DFT results

HSE06 run on Sc2ZrNiCu2Al3 in Amm2, +1.5% biaxial strain in the (100) plane finished: density of states within about 0.2 eV of the Fermi energy = 0.358 states/eV per atom, avg. in-plane stress (+ = tension) = 1.858 GPa
revTPSS run on Al2La6NO in Fm-3m, (110)-plane biaxial strain: -3% (remark: doubtful) finished: density of states within about 0.2 eV of the Fermi energy = 0.449 states/eV per atom